Computed values

We ran rVV10 on tetragonal ordered CdTe0.5Se0.5 in P4mm and found that its density of states within about 0.4 eV of the Fermi level is 0.204 states/eV per atom and its highest zone-centre vibration of the computed cell is 165.5 cm⁻¹.
When orthorhombic TiCoSi in Pnma (on the lattice of VCoSi) is calculated with LAK (remark: doubtful: the average over energy may be far from the value at the Fermi level itself, and can even change the other way), the density of states within about 0.4 eV of the Fermi level is 0.659 states/eV per atom.